Computed values

With DFT-LDA, we obtain for a (11-20) film of MgCd2HgTe4 (about 9 Å thick, with Se for the outermost Te) an E_vac − E_VBM of 5.7 eV.